Computed values

Mn substituting for Co (Mn_Co) (site 2 of 3) in FeCo5Pt6 [P4/mmm] (20% Mn) was studied in PBEsol+DMFT, where its largest screened d-shell local moment in the paramagnetic phase equals 3.720 μB and its instantaneous d-shell moment (maximum over sites) equals 3.861 μB. A sheet of Zr2TiTe6 [C2/m] (1 layer) was studied in r2SCAN+rVV10, where its cleaving energy equals 0.3 J m-2. Sb substituting for As (Sb_As) in BaHfAs2O8 [P-3] (1 in 6) was studied in r²SCAN, where its theoretical largest energy gap near the Fermi level equals 3.984 eV and its theoretical energy separation between the highest filled and lowest empty states equals 3.984 eV. Within r2SCAN+D3(BJ), a sheet of TiS2 [C2/m] (4 layers) is found to have a mean nearest-neighbour distance of 2.416 angstrom, a distance between the outermost atomic planes of 20.33 angstrom and an average spacing between adjacent layers of 5.840 angstrom. Neutral O at an interstitial site (O_i) in SrScPt2Zn [I-4m2] (25-atom cell, from the pure elements) was studied in HSE (remark: doubtful: it includes the strain energy of another functional's geometry), where its formation energy equals -2.9 eV. Within PET-OMat-S (machine-learned potential), LaPdBi2 [P4/nmm] is found to have a mean atomic volume of 28 Å3/atom. Within r2SCAN+rVV10, Cs2MnF2Cl4 [I4/mmm] is found to have a net magnetization of 0.3 μB per atom. Se substituting for P in Mg2PN3 [Cmc21] (1 in 6) was studied in TM, where its net spin magnetic moment per cell equals 0.999 μB and its largest atomic spin magnetic moment equals 0.327 μB. Within HSE, a neutral Pt monovacancy (V_Pt) (site 2 of 3) in Y2RhPt5 [Pbam] (32-atom cell) is found to have an electronic density of states near the Fermi level (within about 0.4 eV) of 0.605 states/eV per atom. Within N12, neutral C at an interstitial site (C_i) in Pd6Sn2P [P31m] (27-atom cell) is found to have an electronic density of states near the Fermi level (within about 0.4 eV) of 0.356 states/eV per atom. Within PET-OMat-S (machine-learned potential), In substituting for Sn (In_Sn) (next to 2 Si and 2 Sn) in ordered Sn0.25Ge0.1875Si0.5625 [Pm] (1 in 8) is found to have a substitution energy E_sub of 0.4 eV. Within N12, the (110) surface plane of Pb6S5 [C2/m] (17.6 Å film) is found to have an electronic density of states near the Fermi level (within about 0.2 eV) of 0.275 states/eV per atom. Within HSE, the (10-10) surface of Ga6P5As [P31m] (5.8 Å film) is found to have a theoretical minimum direct energy gap of 2.131 eV. La substituting for Ba (La_Ba) (site 1 of 2) in 4H-BaCrO3 (1 in 8) was studied in GGA-PBEsol (remark: not the ground state), where its electronic density of states near the Fermi level (within about 0.4 eV) equals 0.433 states/eV per atom, its spin polarization near E_F equals 88.54 %, its net spin magnetic moment per cell equals 16.94 μB and its largest atomic spin magnetic moment equals 1.951 μB. Cd substituting for Ti in Ti3AlC [R-3m] (1 in 21) was studied in r²SCAN, where its electronic density of states near the Fermi level (within about 0.4 eV) equals 0.639 states/eV per atom. A (100) film of CaCo2Si2 (about 10 Å thick, with Pd for the outermost Co) was studied in r²SCAN, where its electronic density of states near the Fermi level (within about 0.2 eV) equals 0.567 states/eV per atom.